DFT results

PBEsol (partly with r²SCAN force constants) + T-matrix and Boltzmann transport predicts that a tin dopant on an indium site in bixbyite In2O3 (Ia-3) (S6-symmetric In site, charge +1, no free-carrier scattering, 1e20 defects/cm³, 300 K, relaxation-time approximation) (remark: the same calculation in r2SCAN missed its lab check on dopants that give free carriers; the defect's scattering is probably a little low) has a frequency below which phonons contribute 50% of κL of 1.5 THz and a cutoff phonon mean free path for 50% accumulation of κ_lat of 120 nm.
r²SCAN + T-matrix and Boltzmann transport gives a hafnium dopant on a gallium site in ZnInGaO4 (R3m) (ordered model, charge +1, no free-carrier scattering, 1e20 defects/cm³, 300 K, relaxation-time approximation) (remark: this method missed its lab check on dopants that give free carriers; the defect's scattering is probably a little low; the real, disordered material conducts heat much less well) a frequency below which phonons contribute 50% of κL of 1.5 THz and a cutoff phonon mean free path for 50% accumulation of κ_lat of 220 nm.
HSE06 (partly with r²SCAN force constants) + T-matrix and Boltzmann transport predicts that an oxygen interstitial in cubic GaP (neutral, 1e20 defects/cm³, 300 K, relaxation-time approximation) (remark: the same calculation in r2SCAN missed its lab check; rough, as an atom is too loosely held to be harmonic) has a frequency below which phonons contribute 50% of κL of 1.9 THz and a cutoff phonon mean free path for 50% accumulation of κ_lat of 460 nm.
PBEsol (partly with r²SCAN force constants) + T-matrix and Boltzmann transport predicts that a magnesium dopant on a gallium site in zinc-blende GaAs (charge -1, no free-carrier scattering, 1e20 defects/cm³, 300 K, relaxation-time approximation) (remark: the same calculation in r2SCAN missed its lab check on dopants that give free carriers; the defect's scattering is probably a little low) has a frequency below which phonons contribute 50% of κL of 1.4 THz and a cutoff phonon mean free path for 50% accumulation of κ_lat of 200 nm.
HSE06 (partly with r²SCAN force constants) + T-matrix and Boltzmann transport gives a germanium dopant on a silicon site in β-Si3N4 (P63/m) (charge -2, Ge relaxed off the site, like an interstitial beside a vacancy, no free-carrier scattering, 1e20 defects/cm³, 300 K, relaxation-time approximation) (remark: the same calculation in r2SCAN missed its lab check on dopants that give free carriers; the defect's scattering is probably a little low; may not be converged in the phonon mesh; this method makes the pure crystal's conductivity far too high) a frequency below which phonons contribute 50% of κL of 2.7 THz and a cutoff phonon mean free path for 50% accumulation of κ_lat of 450 nm.
HSE06 (partly with r²SCAN force constants) + T-matrix and Boltzmann transport predicts that a carbon dopant on an oxygen site in beta-Ga2O3 (C2/m) (threefold (two tetrahedral Ga neighbors) O site, charge +4, C relaxed off the site, like an interstitial beside a vacancy, no free-carrier scattering, 1e20 defects/cm³, 300 K, relaxation-time approximation) (remark: the same calculation in r2SCAN missed its lab check on dopants that give free carriers; the defect's scattering is probably a little low; rough, as an atom is too loosely held to be harmonic) has a frequency below which phonons contribute 50% of κL of 2.3 THz and a cutoff phonon mean free path for 50% accumulation of κ_lat of 19 nm.
r²SCAN + T-matrix and Boltzmann transport predicts that a zinc interstitial in diamond-cubic Ge (neutral, 1e20 defects/cm³, 300 K, relaxation-time approximation) (remark: this method missed its lab check; sensitive to a small gap between the defect's levels) has a frequency below which phonons contribute 50% of κL of 0.98 THz and a cutoff phonon mean free path for 50% accumulation of κ_lat of 810 nm.
HSE06 (partly with r²SCAN force constants) + T-matrix and Boltzmann transport predicts that a chlorine dopant on a nitrogen site in w-AlN (charge +2, no free-carrier scattering, 1e20 defects/cm³, 300 K, relaxation-time approximation) (remark: the same calculation in r2SCAN missed its lab check on dopants that give free carriers; the defect's scattering is probably a little low) has a frequency below which phonons contribute 50% of κL of 3.1 THz and a cutoff phonon mean free path for 50% accumulation of κ_lat of 790 nm.